| crystal | case | method | remark | charge-state transition level (2−/0) under the CBM [eV] | charge-state transition level (−/0) under the CBM [eV] | charge-state transition level (2−/−) under the CBM [eV] |
|---|---|---|---|---|---|---|
| an interstitial O2 molecule in amorphous InGaZnO4 (cooled at 270 K/ps) | at a site beside a void where it rests at charge 0 as a triplet O2 molecule, with O bonded to no metal, and O bonded to no metal | DD-PBE0 | a learned potential made the glass; not checked against measurements, and a related check on crystals missed; one site in one model | 0.65 | 0.67 | 0.63 |